Within PET-MAD, harmonic, on a structure that the potential relaxed and DFT didn't, Zn3WO6 (R3, no. 146) is found to have a wavenumber of the lowest-lying q = 0 optical phonon computed with an ML potential (negative for an unstable mode) of 71 1/cm, a maximum phonon frequency at Γ from a machine-learned interatomic potential (no NAC) of 805 1/cm, a minimum phonon frequency over cell-doubling q-points with a machine-learned interatomic potential (negative values denote imaginary frequencies) of 56 1/cm, a frequency of the most unstable phonon mode with a machine-learned interatomic potential (negative, or 0 if all modes are stable) of 0 1/cm, a maximum phonon frequency (machine-learning potential) of 830 1/cm and a first moment of the normalised phonon DOS from a machine-learned potential of 332 1/cm.

Ge3SiTe5 (P-3) was studied in PET-MAD, harmonic, on a structure that the potential relaxed and DFT didn't, where its wavenumber of the lowest-lying q = 0 optical phonon computed with an ML potential (negative for an unstable mode) equals 9 1/cm, its maximum phonon frequency at Γ from a machine-learned interatomic potential (no NAC) equals 463 1/cm, its minimum phonon frequency over cell-doubling q-points with a machine-learned interatomic potential (negative values denote imaginary frequencies) equals 5 1/cm, its frequency of the most unstable phonon mode with a machine-learned interatomic potential (negative, or 0 if all modes are stable) equals 0 1/cm, its maximum phonon frequency (machine-learning potential) equals 465 1/cm and its first moment of the normalised phonon DOS from a machine-learned potential equals 128 1/cm.

Within PET-MAD, harmonic, on a structure that the potential relaxed and DFT didn't, Li3NbO3 (Pmn21) is found to have a wavenumber of the lowest-lying q = 0 optical phonon computed with an ML potential (negative for an unstable mode) of 25 1/cm, a maximum phonon frequency at Γ from a machine-learned interatomic potential (no NAC) of 731 1/cm, a minimum phonon frequency over cell-doubling q-points with a machine-learned interatomic potential (negative values denote imaginary frequencies) of 10 1/cm, a frequency of the most unstable phonon mode with a machine-learned interatomic potential (negative, or 0 if all modes are stable) of 0 1/cm, a maximum phonon frequency (machine-learning potential) of 779 1/cm and a first moment of the normalised phonon DOS from a machine-learned potential of 405 1/cm.

Within PET-MAD, harmonic, on a structure that the potential relaxed and DFT didn't, Mg2TaO4 (Pnnm, no. 58) is found to have a wavenumber of the lowest-lying q = 0 optical phonon computed with an ML potential (negative for an unstable mode) of 93 1/cm, a maximum phonon frequency at Γ from a machine-learned interatomic potential (no NAC) of 793 1/cm, a minimum phonon frequency over cell-doubling q-points with a machine-learned interatomic potential (negative values denote imaginary frequencies) of 63 1/cm, a frequency of the most unstable phonon mode with a machine-learned interatomic potential (negative, or 0 if all modes are stable) of 0 1/cm, a maximum phonon frequency (machine-learning potential) of 793 1/cm and a first moment of the normalised phonon DOS from a machine-learned potential of 375 1/cm.

MnCo2CuInSi (P3m1, no. 156) was studied in PET-OMat, harmonic, on a structure that the potential relaxed and DFT didn't, where its wavenumber of the lowest-lying q = 0 optical phonon computed with an ML potential (negative for an unstable mode) equals 13 1/cm, its maximum phonon frequency at Γ from a machine-learned interatomic potential (no NAC) equals 326 1/cm, its minimum phonon frequency over cell-doubling q-points with a machine-learned interatomic potential (negative values denote imaginary frequencies) equals 6 1/cm, its frequency of the most unstable phonon mode with a machine-learned interatomic potential (negative, or 0 if all modes are stable) equals 0 1/cm, its maximum phonon frequency (machine-learning potential) equals 350 1/cm and its first moment of the normalised phonon DOS from a machine-learned potential equals 197 1/cm.

Within PET-MAD, harmonic, on a structure that the potential relaxed and DFT didn't, LaY2GaO6 (Cmc21, no. 36) is found to have a wavenumber of the lowest-lying q = 0 optical phonon computed with an ML potential (negative for an unstable mode) of 70 1/cm, a maximum phonon frequency at Γ from a machine-learned interatomic potential (no NAC) of 654 1/cm, a minimum phonon frequency over cell-doubling q-points with a machine-learned interatomic potential (negative values denote imaginary frequencies) of 45 1/cm, a frequency of the most unstable phonon mode with a machine-learned interatomic potential (negative, or 0 if all modes are stable) of 0 1/cm, a maximum phonon frequency (machine-learning potential) of 662 1/cm and a first moment of the normalised phonon DOS from a machine-learned potential of 313 1/cm.

YCoB2O6 (P212121) was studied in PET-MAD, harmonic, on a structure that the potential relaxed and DFT didn't, where its wavenumber of the lowest-lying q = 0 optical phonon computed with an ML potential (negative for an unstable mode) equals 95 1/cm, its maximum phonon frequency at Γ from a machine-learned interatomic potential (no NAC) equals 1092 1/cm, its minimum phonon frequency over cell-doubling q-points with a machine-learned interatomic potential (negative values denote imaginary frequencies) equals 58 1/cm, its frequency of the most unstable phonon mode with a machine-learned interatomic potential (negative, or 0 if all modes are stable) equals 0 1/cm, its maximum phonon frequency (machine-learning potential) equals 1172 1/cm and its first moment of the normalised phonon DOS from a machine-learned potential equals 544 1/cm.

AlTi3N5 (C2/m) was studied in PET-MAD, harmonic, on a structure that the potential relaxed and DFT didn't, where its wavenumber of the lowest-lying q = 0 optical phonon computed with an ML potential (negative for an unstable mode) equals 110 1/cm, its maximum phonon frequency at Γ from a machine-learned interatomic potential (no NAC) equals 922 1/cm, its minimum phonon frequency over cell-doubling q-points with a machine-learned interatomic potential (negative values denote imaginary frequencies) equals 51 1/cm, its frequency of the most unstable phonon mode with a machine-learned interatomic potential (negative, or 0 if all modes are stable) equals 0 1/cm, its maximum phonon frequency (machine-learning potential) equals 922 1/cm and its first moment of the normalised phonon DOS from a machine-learned potential equals 431 1/cm.

SrZnS2 (Pnma, no. 62) was studied in PET-MAD, harmonic, on a structure that the potential relaxed and DFT didn't, where its wavenumber of the lowest-lying q = 0 optical phonon computed with an ML potential (negative for an unstable mode) equals 39 1/cm, its maximum phonon frequency at Γ from a machine-learned interatomic potential (no NAC) equals 365 1/cm, its minimum phonon frequency over cell-doubling q-points with a machine-learned interatomic potential (negative values denote imaginary frequencies) equals 27 1/cm, its frequency of the most unstable phonon mode with a machine-learned interatomic potential (negative, or 0 if all modes are stable) equals 0 1/cm, its maximum phonon frequency (machine-learning potential) equals 370 1/cm and its first moment of the normalised phonon DOS from a machine-learned potential equals 173 1/cm.

ZnIn2SnO6 (Pcca, no. 54) was studied in PET-MAD, harmonic, on a structure that the potential relaxed and DFT didn't, where its wavenumber of the lowest-lying q = 0 optical phonon computed with an ML potential (negative for an unstable mode) equals 82 1/cm, its maximum phonon frequency at Γ from a machine-learned interatomic potential (no NAC) equals 665 1/cm, its minimum phonon frequency over cell-doubling q-points with a machine-learned interatomic potential (negative values denote imaginary frequencies) equals 49 1/cm, its frequency of the most unstable phonon mode with a machine-learned interatomic potential (negative, or 0 if all modes are stable) equals 0 1/cm, its maximum phonon frequency (machine-learning potential) equals 680 1/cm and its first moment of the normalised phonon DOS from a machine-learned potential equals 335 1/cm.

Within PET-MAD, harmonic, on a structure that the potential relaxed and DFT didn't, PdIn2Se4 (P21/c, no. 14) is found to have a wavenumber of the lowest-lying q = 0 optical phonon computed with an ML potential (negative for an unstable mode) of 25 1/cm, a maximum phonon frequency at Γ from a machine-learned interatomic potential (no NAC) of 246 1/cm, a minimum phonon frequency over cell-doubling q-points with a machine-learned interatomic potential (negative values denote imaginary frequencies) of 10 1/cm, a frequency of the most unstable phonon mode with a machine-learned interatomic potential (negative, or 0 if all modes are stable) of 0 1/cm, a maximum phonon frequency (machine-learning potential) of 246 1/cm and a first moment of the normalised phonon DOS from a machine-learned potential of 138 1/cm.

Within PET-MAD, harmonic, on a structure that the potential relaxed and DFT didn't, In5BiSe (Pm, no. 6) is found to have a wavenumber of the lowest-lying q = 0 optical phonon computed with an ML potential (negative for an unstable mode) of -6 1/cm, a maximum phonon frequency at Γ from a machine-learned interatomic potential (no NAC) of 222 1/cm, a minimum phonon frequency over cell-doubling q-points with a machine-learned interatomic potential (negative values denote imaginary frequencies) of -29 1/cm, a frequency of the most unstable phonon mode with a machine-learned interatomic potential (negative, or 0 if all modes are stable) of -29 1/cm and a maximum phonon frequency (machine-learning potential) of 223 1/cm.